DFT results

Calculations on a Zn atom (bonded to 4 O; 3.90 Å from the defect) at an O vacancy (charge +2; the missing O was bonded to 2 Ga and 1 Zn; nearest metals Ga at 2.0 Å, Ga at 2.1 Å, Zn at 2.1 Å, Ga at 2.2 Å and Ga at 3.2 Å) in amorphous gallium-zinc oxide (1:1 Ga:Zn) with r2SCAN meta-GGA (remark: such values missed their lab check; a learned potential made the glass; includes a lasting rearrangement of the glass) yield a C_Q (e²qQ/h) of ⁶⁷Zn of 14.7 MHz and an EFG asymmetry parameter η of 0.26. Calculations on a Zn atom (bonded to 4 O; 3.06 Å from the defect) at interstitial H (charge -1; as a hydroxyl; nearest metals Zn at 2.4 Å, Zn at 2.5 Å, Zn at 2.8 Å, Zn at 2.8 Å and Zn at 2.8 Å) in amorphous indium-zinc oxide (1:1 In:Zn) with r2SCAN meta-GGA (remark: such values missed their lab check; a learned potential made the glass; it may ionize in a larger cell; metals trap two of the electrons, and in HSE06 such forms are almost never as stable as charge +1) yield a C_Q (e²qQ/h) of ⁶⁷Zn of -16.1 MHz and an EFG asymmetry parameter η of 0.79. With HSE06 on r²SCAN geometries, we obtain for a Zn atom (bonded to 4 O; 3.58 Å from the defect) at interstitial H (charge -1; as H on metal; nearest metals Ga at 1.7 Å, Ga at 1.8 Å, Zn at 2.7 Å, Zn at 3.0 Å and Ga at 3.1 Å) in amorphous gallium-zinc oxide (2:1 Ga:Zn) (remark: such values missed their lab check; a learned potential made the glass; usually not the lowest form at this charge) a C_Q (e²qQ/h) of ⁶⁷Zn of 13.5 MHz. Calculations on a Zn atom (bonded to 4 O; 2.35 Å from the defect) at interstitial H (charge +1; as a hydroxyl; nearest metals Zn at 2.4 Å, Zn at 2.4 Å, Zn at 2.6 Å, Zn at 2.6 Å and In at 2.6 Å) in amorphous indium-zinc oxide (1:3 In:Zn) with LAK on r²SCAN geometries (remark: such values missed their lab check; a learned potential made the glass) yield a C_Q (e²qQ/h) of ⁶⁷Zn of -18.8 MHz. Calculations on a Zn atom (bonded to 4 O at 1.90 to 2.05 Å) in amorphous multicomponent oxide with In, Ga and Zn cations in a mole ratio of 2:1:3 (melt-quench model no. 7, without defects) with HSE06 on r²SCAN geometries (remark: such values missed their lab check; a learned potential made the glass) yield a C_Q (e²qQ/h) of ⁶⁷Zn of -19.6 MHz. With r2SCAN meta-GGA, we obtain for a Zn atom (bonded to 5 O at 1.98 to 2.10 Å) in amorphous multicomponent oxide with In, Ga and Zn cations in a mole ratio of 5:1:3 (melt-quench model no. 6, without defects) (remark: such values missed their lab check; a learned potential made the glass; the sign means little, as η is near 1) a C_Q (e²qQ/h) of ⁶⁷Zn of -12.1 MHz and an EFG asymmetry parameter η of 0.96. Calculations on a Zn atom (bonded to 4 O; to 5 O without the defect; 2.72 Å from the defect) at an O vacancy (charge 0; the missing O was bonded to 2 Ga and 1 Zn; nearest metals Ga at 1.5 Å, Ga at 1.6 Å, Zn at 2.7 Å, Ga at 3.0 Å and Ga at 3.5 Å) in amorphous multicomponent oxide with In, Ga and Zn cations in a mole ratio of 1:4:1 with r2SCAN meta-GGA (remark: such values missed their lab check; a learned potential made the glass) yield a C_Q (e²qQ/h) of ⁶⁷Zn of 26.8 MHz and an EFG asymmetry parameter η of 0.73. Calculations on a Zn atom (bonded to 4 O; 2.86 Å from the defect) at an O vacancy holding one H (charge -1; as H on metal; the missing O was bonded to 1 In, 1 Ga and 2 Zn; nearest metals In at 1.6 Å, Ga at 1.6 Å, Zn at 2.5 Å, Ga at 2.9 Å and Zn at 2.9 Å) in amorphous In-Ga-Zn oxide (In:Ga:Zn = 1:1:2) with LAK on r²SCAN geometries (remark: such values missed their lab check; a learned potential made the glass; metals trap two of the electrons, and in HSE06 such forms are almost never as stable as charge +1) yield a C_Q (e²qQ/h) of ⁶⁷Zn of -15.7 MHz. With r2SCAN meta-GGA, we obtain for a Zn atom (bonded to 4 O; 3.97 Å from the defect) at interstitial H (charge -1; as H on metal; nearest metals Zn at 1.7 Å, Zn at 1.7 Å, Zn at 1.9 Å, Zn at 3.1 Å and Zn at 3.2 Å) in amorphous indium-zinc oxide (1:5 In:Zn) (remark: such values missed their lab check; a learned potential made the glass; usually not the lowest form at this charge) a C_Q (e²qQ/h) of ⁶⁷Zn of 20.6 MHz and an EFG asymmetry parameter η of 0.52. With r2SCAN meta-GGA, we obtain for a Zn atom (bonded to 4 O at 1.91 to 2.06 Å) in amorphous gallium-zinc oxide (1:5 Ga:Zn) (melt-quench model no. 5, without defects) (remark: such values missed their lab check; a learned potential made the glass) a C_Q (e²qQ/h) of ⁶⁷Zn of -21.6 MHz and an EFG asymmetry parameter η of 0.57. With LAK on r²SCAN geometries, we obtain for a Zn atom (bonded to 4 O; 3.46 Å from the defect) at interstitial H (charge -1; as a hydroxyl; nearest metals Zn at 2.2 Å, Zn at 2.5 Å, Zn at 2.6 Å, In at 2.8 Å and In at 2.9 Å) in amorphous indium-zinc oxide (1:2 In:Zn) (remark: such values missed their lab check; a learned potential made the glass; it may ionize in a larger cell; metals trap two of the electrons, and in HSE06 such forms are almost never as stable as charge +1) a C_Q (e²qQ/h) of ⁶⁷Zn of -27.4 MHz. Calculations on a Zn atom (bonded to 4 O; 3.71 Å from the defect) at an O vacancy with one H 3.4 Å away (charge -1; as H on metal; the missing O was bonded to 3 In and 1 Zn; the metals nearest to the vacant site are In at 1.7 Å, In at 2.0 Å, In at 2.4 Å, In at 2.5 Å and Zn at 3.7 Å) in amorphous In-Zn oxide (In:Zn = 5:1) with HSE06 on r²SCAN geometries (remark: such values missed their lab check; a learned potential made the glass; the structure isn't a minimum in HSE06; it may ionize in a larger cell; metals trap two of the electrons, and in HSE06 such forms are almost never as stable as charge +1) yield a C_Q (e²qQ/h) of ⁶⁷Zn of 17.4 MHz. With HSE06 on r²SCAN geometries, we obtain for a Zn atom (bonded to 4 O; 2.86 Å from the defect) at an O vacancy (charge 0; the missing O was bonded to 4 Zn; nearest metals Zn at 1.6 Å, Zn at 1.8 Å, Zn at 1.8 Å, Zn at 2.9 Å and Zn at 3.1 Å) in amorphous In-Ga-Zn oxide (In:Ga:Zn = 1:3:6) (remark: such values missed their lab check; a learned potential made the glass) a C_Q (e²qQ/h) of ⁶⁷Zn of 30.6 MHz. Calculations on a Zn atom (bonded to 5 O; 2.13 Å from the defect) at an O vacancy holding one H (charge -1; as H on metal; the missing O was bonded to 2 In, 1 Ga and 1 Zn; nearest metals In at 2.1 Å, Zn at 2.1 Å, Ga at 2.3 Å, In at 2.9 Å and Ga at 3.4 Å) in amorphous multicomponent oxide with In, Ga and Zn cations in a mole ratio of 2:3:1 with LAK on r²SCAN geometries (remark: such values missed their lab check; a learned potential made the glass; it may ionize in a larger cell; metals trap two of the electrons, and in HSE06 such forms are almost never as stable as charge +1) yield a C_Q (e²qQ/h) of ⁶⁷Zn of -15.4 MHz. With r2SCAN meta-GGA, we obtain for a Zn atom (bonded to 4 O; 2.96 Å from the defect) at an O vacancy holding one H (charge -1; as H on metal; the missing O was bonded to 1 In, 1 Ga and 1 Zn; nearest metals Ga at 1.5 Å, Zn at 1.7 Å, In at 2.3 Å, Zn at 3.0 Å and Zn at 3.3 Å) in low-density a-InGaZnO<sub>4</sub> (ρ = 5.24 g/cm³) (remark: such values missed their lab check; a learned potential made the glass; it may ionize in a larger cell; metals trap two of the electrons, and in HSE06 such forms are almost never as stable as charge +1) a C_Q (e²qQ/h) of ⁶⁷Zn of -15.7 MHz and an EFG asymmetry parameter η of 0.60. Calculations on a Zn atom (bonded to 4 O; 3.47 Å from the defect) at interstitial H (charge +1; as a hydroxyl; nearest metals In at 2.4 Å, In at 2.6 Å, Ga at 3.0 Å, In at 3.1 Å and In at 3.3 Å) in amorphous multicomponent oxide with In, Ga and Zn cations in a mole ratio of 3:2:1 with HSE06 on r²SCAN geometries (remark: such values missed their lab check; a learned potential made the glass) yield a C_Q (e²qQ/h) of ⁶⁷Zn of -23.5 MHz.